Simulation summary

amorphous InGaZnO4 (cooled at 270 K/ps), Zn atom (bonded to 4 O at 1.92 to 2.03 Å), defect-free, quenched sample 7 by HSE06 on r²SCAN geometries (remark: such values missed their lab check; a learned potential made the glass) -> ⁶⁷Zn NQCC (C_Q) -24.9 MHz